Crystal & Symmetry & System & Theory & Remark & Result \\
\hline
CO$_2$ & Pa$\bar{3}$, No. 205 & at a pressure of 0.5 GPa & rev-vdW-DF2 & - & conduction-band effective mass 0.73 m_0 \\
Au$_5$Co$_2$Si & Pbam, No. 55 & - & MS0 & doubtful: it includes the strain energy of another functional's geometry & E$_f$ 0.08 eV/atom \\